Calculations on molybdenum as a solute on the (110) face of W (Im-3m) (surface: vicinal (5 4 -1), unreconstructed, step direction: [1-11], terrace width: 11.6 Å, line density: 1 Mo per 8.2 Å of step, site: step edge, substituting W) with r2SCAN+rVV10 on rescaled PBEsol geometries yield a Mo magnetic moment of 0.0 μB.